Calculated properties

compound; space group; system; functional; remark; result
nickel tin silicide (Ni7Sn2Si2); P3m1; 2 + 2 superlattice; DFT (PBEsol); -; electronic density of states near the Fermi level (within about 0.4 eV) 0.599 states/eV per atom
ordered Ba0.5Sr0.5TiO3; Pmm2; 2 + 2 superlattice; revPBE; -; atomic volume 13.1 Å3/atom
cubic LAO; Pm-3m; -; DFT (r2SCAN); doubtful; harmonic average of the effective mass of holes over crystal directions 0.909 m₀
Sr2Ca2As2O; I4/mmm; 1 + 1 superlattice; MACE-MPA-0+D3(BJ) (machine-learned potential); -; "isotropic shear modulus μ (Hill approximation) 33.13 GPa; Hill-averaged Young's modulus 82.96 GPa; C11 123.2 GPa; C12 20.15 GPa; C13 30.67 GPa; C33 94.29 GPa"
chromium disulfide (CrS2); I-42d; -; TPSS; -; net spin moment 0.67 μ_B/atom
WSeTe; -; sheet; PBE+D3(BJ); -; ΔHf -0.16 eV atom⁻¹
silver manganese oxide (AgMnO2); P63/mmc; -; DFT (PBEsol); -; atomic volume 11.3 Å3/atom
Ti-Ta-Mo compound TiTaMo; Imma; -; DFT (PBEsol); -; ΔHf -0.06 eV atom⁻¹